Computed values

| Crystal | Symmetry | Theory | Volume [Å³/atom] |
|---|---|---|---|
| ZrCa3O5 | Pm | r²SCAN | 13.5 |